Computed values

## Ru₄Ir₃ (space group R3̄m, No. 166), (011̄2) surface
r2SCAN results
E_surf: 3.11 J/m^2

## CsCl-type LaTl (space group Pm3̄m, No. 221), (321) surface
r2SCAN+rVV10 results
WF: 3.11 eV

## Zr₃S (space group Cmcm, No. 63), (041) surface
r2SCAN+rVV10 results
E_surf: 1.72 J/m^2

## Co₂CuGe₂ (space group Pmma, No. 51), (013) surface
r2SCAN results
WF: 4.70 eV

## HfSnO₄ (space group Cmmm, No. 65)
HSE06 results
theoretical band-gap energy: 4.15 eV

## YbAu₃ (space group Pmmn, No. 59)
r2SCAN+rVV10 results
remark: the magnetic order is undecided
net magnetic moment μ: 0.00 Bohr magnetons per atom

## LaMoO₅ (space group P2₁/c, No. 14)
HSE06 results
theoretical lowest direct bandgap: 3.81 eV

## Hf₂Zr₆N (space group P3̄m1, No. 164), (112̄1) surface
r2SCAN results
WF: 3.43 eV